Within PBE0-D3(BJ)/SMD//B3LYP-D4, the HF2⁻-induced splitting of the Ge–O bond in a water-solvated germanium silicate cluster (GeF3-OSi(OH)3) (3 further explicit waters, etchant at 1 mol/L, associative path) (remark: this method missed its lab check; no saddle was found, so a constrained structure stands in for it) is found to have a ΔG_TS1 referenced to the separate reactants (Ge–F bond making and H transfer, T = 25 °C) of 4.3 kJ mol⁻¹.

Within DLPNO-CCSD(T)/CBS//B3LYP-D4 plus ωB97M-V/SMD solvation, the aqueous cleavage of the Si-H bond of SiF3-H by HF2⁻ with NH4⁺ (3 further explicit waters, etchant at 1 mol/L, its parts already together, associative path) (remark: this method missed its lab check; no saddle was found, so a constrained structure stands in for it) is found to have a ΔG_TS1 referenced to the separate reactants (Si–O bond making and H transfer, T = 25 °C) of 34.0 kJ mol⁻¹.

Within PBE0-D3(BJ)/SMD//B3LYP-D4, the aqueous cleavage of the Sn-O bond of Sn(OH)3-OSn(OH)3 (a cluster model of SnO2) by H3PO4 (3 further explicit waters, etchant at 1 mol/L, a path on which the metal first binds the new group) (remark: this method missed its lab check; the vibrations don't confirm a saddle; includes the metal's uptake of water; the metal may hold too few waters; forms with a further bridge, which can be much lower, were left out) is found to have a ΔG_TS1 referenced to the separate reactants (Sn–O bond making and H transfer, T = 25 °C) of -58.1 kJ mol⁻¹.

the aqueous cleavage of the Si-N bond of SiF3-N(SiH3)2 (a cluster model of silicon nitride) by HF2⁻ (1 further explicit water, etchant at 1 mol/L, associative path) was studied in ωB97M-V/SMD//B3LYP-D4 (remark: this method missed its lab check; no saddle was found, so a constrained structure stands in for it; in ωB97M-V/SMD it lies below a neighboring minimum, so is no barrier from that side; with so few waters the separated reactants lie too high, so the etchant seems too reactive), where its ΔG of TS1 for Si-F bond formation at 25 °C with respect to the separate reactants equals 30.7 kJ mol⁻¹.

aqueous Si-N bond scission in Si(NH2)F2-NH2 (a cluster representing silicon nitride) by HF in the presence of H3O⁺ (3 further explicit waters, etchant at 1 mol/L, its parts already together, associative path) was studied in ωB97M-V/C-PCM//B3LYP-D4 (remark: this method missed its lab check), where its ΔG_TS1 referenced to the separate reactants (Si–F bond making and H transfer, T = 25 °C) equals 8.9 kJ mol⁻¹.

Within ωB97M-V/C-PCM//B3LYP-D4, Si–C bond cleavage in the SiC or SiCO cluster model SiF3-C(SiH3)3 by HF2⁻ in aqueous solution (3 further explicit waters, etchant at 1 mol/L, associative path) (remark: this method missed its lab check; no saddle was found, so a constrained structure stands in for it) is found to have a ΔG of TS1 for Si-F bond formation at 25 °C with respect to the separate reactants of 42.4 kJ mol⁻¹ and a Gibbs energy of the third transition state relative to the separated reactants (Si-C breaks, 25 °C) of 95.7 kJ/mol.

the aqueous cleavage of the Ge-Si bond of GeH2(SiH3)-SiH3 (a cluster model of SiGe) by OH⁻ (6 further explicit waters, etchant at 1 mol/L, direct path with no adduct) was studied in LC-ωPBE-D3(BJ)/SMD//B3LYP-D4 (remark: this method missed its lab check; no saddle was found, so a constrained structure stands in for it), where its free energy of TS1 (forming Ge-O, breaking Ge-Si) relative to isolated reactants at 25 °C equals 129.7 kJ mol⁻¹.

the cleavage of the Ge–Si bond by aqueous OH⁻ in the GeH2F-SiH3 cluster model of SiGe (3 further explicit waters, etchant at 1 mol/L, associative path) was studied in r2SCAN-D4/SMD//B3LYP-D4 (remark: this method missed its lab check; no saddle was found, so a constrained structure stands in for it; in ωB97M-V/SMD it lies below a neighboring minimum, so is no barrier from that side), where its ΔG of TS1 for Ge-O bond formation at 25 °C with respect to the separate reactants equals 28.2 kJ mol⁻¹.